First-principles data

crystal, symmetry, system, method, calculated band-gap energy [eV]
BiSbAs2, "R3m, no. 160", "ε_[1-100] = -0.5%, uniaxial", HSEsol, 0.00